Simulation summary

r2SCAN gives the PrRu2B2(010) surface (No. 70) a surface energy of 2.04 J/m².